Y3Rh2PtZn3 [P-62m] was studied in DFT (r2SCAN), where its hyperbolic window width equals 0.00 eV and its avg. Im ε_inter for λ from 800 to 2500 nm equals 44.